Calculated properties

According to r²SCAN, As substituting for Si at the Σ5 (210)[001] symmetric tilt grain boundary in diamond-cubic Si (substituting for Si 3.0 Å from the boundary plane, charge +1, one solute atom per 0.99 nm²) (remark: not checked against measurements; no finite-size charge correction) has an E$_{seg}$ relative to a substitutional site in bulk Si (negative if bound) of 0.01 eV.